First-principles data

amorphous InGaZnO4 with a surface OH density of 6.9 nm⁻², Zr atom (in C6H16N2Zr; bonded to 2 N, and to 2 O of the surface) of the adsorbed product of the step O-H* + O-Zr(NEtMe)3* → (O)2Zr(NEtMe)2* + HNEtMe (earlier: Zr(NEtMe)4 binds at O-H and loses NEtMe as HNEtMe), coverage 0.86 × 10¹⁴ cm⁻² / HSE06 ΔSCF on r²SCAN+rVV10 geometries (remark: its lab check passed, but had no case like this; one small patch, and a learned potential made the glass; the surface is metastable, as it has a lower form; its calibration, in a metal, may not carry over; the product may have lower forms; less sure for a transition metal in a compound) / Zr 3d5/2 core-level binding energy (CLBE, from the surface's pre-adsorption vacuum level, aligned to one measured peak) 185.26 eV
freestanding graphene, one impact of a neutral 5 eV Cl atom, incident along the normal, aimed at a point 0.1 Å from the highest C atom, on a line that passes 0.10 Å from C at the top and 1.36 Å from C at the top, slab at 0 K, at the moment of the greatest force on the projectile / r²SCAN+rVV10 on r²SCAN geometries (remark: not checked against measurements; one trajectory, not a mean) / potential energy with respect to the substrate at rest and the projectile at infinite separation 2.76 eV
o-Hf0.5Zr0.5O2 (Pca2₁, polar) with 3.12% of O sites vacant and uncompensated, (001) film with ε_xx = ε_yy = -2% in the film plane, one quasirandom Hf16Zr16O62 supercell, monodomain, index 1 for the long axis, index 3 for the polarization direction relative to fluorite / DFT (r2SCAN) (remark: not checked against measurements) / clamped-film piezoelectric coefficient d33,f along the film normal -2.70 pm/V
a-Ti30Si45C25, melt-and-quench method / LDA on PBEsol geometries (remark: some light atoms bonded to each other; not fully relaxed; a learned potential made the glass) / density of states at the Fermi level 0.44 states/(eV atom)